scalar-relativistic r2SCAN gives an isolated pair of neutral Sr and Sn atoms (lowest electronic state found, spin-unrestricted) a number of unpaired electrons (nα − nβ) at r = 2.2 Å of 2 and a number of unpaired electrons (nα − nβ) at r = 2.4 Å of 2.

scalar-relativistic Hartree-Fock predicts that a free pair of neutral calcium and iodine atoms (spin-polarized (unrestricted), lowest state found) (remark: unlike r2SCAN's) has a number of unpaired electrons (nα − nβ) at r = 1.3 Å of 3.

scalar-relativistic r2SCAN gives a free pair of neutral chlorine and copper atoms (spin-polarized (unrestricted), lowest state found) a number of unpaired electrons (nα − nβ) at r = 1.1 Å of 0.00, a number of unpaired electrons (nα − nβ) at r = 1.2 Å of 0.00, a number of unpaired electrons (nα − nβ) at r = 1.3 Å of 0.00, a number of unpaired electrons (nα − nβ) at r = 1.4 Å of 0.00, a number of unpaired electrons (nα − nβ) at r = 1.5 Å of 0.00 and a number of unpaired electrons (nα − nβ) at r = 1.6 Å of 0.00.

scalar-relativistic r2SCAN gives a free pair of neutral molybdenum and palladium atoms (spin-polarized (unrestricted), lowest state found) a number of unpaired electrons (nα − nβ) at r = 1.5 Å of 2, a number of unpaired electrons (nα − nβ) at r = 1.6 Å of 4 and a number of unpaired electrons (nα − nβ) at r = 1.8 Å of 4.